First-principles data

At the r²SCAN shifted to the HSE06 gap with spin–orbit coupling level, K2AcNpO6 in P21/c shows a refractive index at long wavelengths of 1.97, an electronic permittivity of 3.86, a refractive index at 589 nm of 2.03, a birefringence at long wavelengths of 0.003, a birefringence at 589 nm of 0.002 and an onset of direct absorption at 1 per μm of 2.96 eV.